DFT results

Calculations on chalcopyrite CuAlS2 [I-42d] with DFT-PBE yield a lattice constant a of 5.334 Å and a lattice constant c of 10.55 Å. When it is measured, a = 5.333, c = 10.435 Å (chalcopyrite, single crystal, X-ray powder diffraction).